DFT results

With r2SCAN+rVV10 with PBEsol's Born charges and ε∞, we obtain for the 8-formula-unit CaTiO₃ perovskite supercell with 4 Bi substituted for Ca and 4 Sc for Ti (SQS (one configuration), zero-stress relaxation, monoclinic Cc, pseudocubic a ≤ b ≤ c, single domain at 0 K, constant strain (clamped)) (remark: this method missed its lab check; the perovskite cell's tilts and polarity may come from its cation order; the cell is polar, so this may be a frozen ferroelectric's response; r2SCAN+rVV10 overestimates undoped CaTiO3's permittivity) a smallest principal value of the zero-frequency dielectric tensor of 41.9, a second-largest principal static dielectric constant of 54.2 and a static dielectric constant κ along the highest-permittivity principal axis of 54.6.

With r2SCAN+rVV10 with PBEsol's Born charges and ε∞, we obtain for perovskite KNbO3 ((110) film at 0% biaxial strain, space group R3m, pseudocubic axes a ≤ b, single domain at 0 K and fixed strain) (remark: this method missed its lab check; the cell is polar, so this may be a frozen ferroelectric's response; one mode may be slightly unstable) a smallest principal value of the zero-frequency dielectric tensor of 27.4, a second-largest principal static dielectric constant of 48.1 and a static dielectric constant κ along the highest-permittivity principal axis of 48.5.

Calculations on Ruddlesden-Popper Ca4Ti3O10 ((001) film at 0% biaxial strain, space group P21/c, the ideal Ruddlesden-Popper cell's axes a ≤ b, single domain at 0 K and fixed strain) with DFT (LDA) (remark: the same calculation in r2SCAN+rVV10 missed its lab check; the Ruddlesden-Popper cell can't hold tilts that may lower it) yield a smallest principal value of the zero-frequency dielectric tensor of 31.6, a second-largest principal static dielectric constant of 102 and a static dielectric constant κ along the highest-permittivity principal axis of 122.